Calculated properties

According to HSE06@PBE, the (1 1 0) CaH6OsSr surface (F-43m) (film thickness 7.8 Å) has a calculated band gap of 2.9 eV.
According to HSE06, a sheet of TiSnTe2Se2 has a calculated band gap of 0.0 eV.